{"formula": "orthorhombic InAl₂As₃", "sg": "Imm2", "case": "1 GPa", "xc": "r2SCAN", "computed smallest direct gap [eV]": 1.727}